According to RPBE ΔSCF on r2SCAN+rVV10 geometries, a C atom (in CF; bonded to F, and to 2 Si and 2 Ti of the surface) of reacted CF2 (split into CF (on Si and Ti) and F (on Ti)) on bare C54-TiSi2(001) (coverage 0.64 per nm²) (remark: not checked against measurements; the thin slab distorts; the surface is metastable, as it has a lower form; other products may be lower) has a shift in C 1s core ionisation energy (binding energy plus adsorbate-free surface work function) relative to carbon attached to 2 F in CF₂ gas of -9.48 eV.